Computed values

gas-phase reaction VBr4 + NH3 → VBr3(NH2) + HBr
functional: ωB97M-V//PBE0-D3(BJ)
remark: not checked against measurements
ΔG (500 K, 1 bar): 20 kJ/mol
ΔG (700 K, 1 bar): 15 kJ/mol

gas-phase reaction Ru(CO)4(py) → Ru(CO)4 + pyridine, py: pyridine
functional: ωB97M-V//PBE0-D3(BJ)
remark: this method missed its lab check
ΔG (500 K, 1 bar): 18 kJ/mol